Formula, Space group, System, Functional, Remark, Result
tetragonal Rb2GeBr4, "I4/mmm, No. 139", -, DFT-PBEsol, -, lowest zone-centre optic mode frequency (negative when imaginary) 15.27 1/cm
orthorhombic AgSbS, "Pnma, No. 62", -, DFT (r2SCAN), -, bulk modulus K 47 GPa
hexagonal FePb, "P6/mmm, No. 191", spins up-up-down, DFT-PBEsol, doubtful, energy relative to the FM-initialized state 174.0 meV per Fe atom
tetragonal Ba2CdF6, "I4/mmm, No. 139", -, DFT (r2SCAN), doubtful, hole effective mass m_h* harmonically averaged over directions 4.103 m_e